DFT results

Bi4CdSe7 in P-3m1 by r2SCAN+rVV10 -> 6s orbital population per Bi atom (occupied states) 2.0, occupied Bi 6s band center relative to the valence band maximum -10.47 eV, 6p orbital population per Bi atom (occupied states) 2.3, 4d orbital population per Cd atom (occupied states) 10, occupied Cd 4d band center relative to the valence band maximum -8.44 eV, 4p orbital population per Se atom (occupied states) 4.6